crystal & symmetry & case & theory & remark & result \\
\hline
Ti$_{3}$Cu$_{4}$Ge$_{2}$(10$\bar{1}$0) & P$\bar{6}$2m & 21.2 Å film & HISS & doubtful: it includes the strain energy of another functional's geometry & surface energy 2.13 J/m2 \\
BiF$_{2}$Cl(001) & Cmcm & 3.6 Å film & HSE06 & - & theoretical smallest direct gap 4.753 eV \\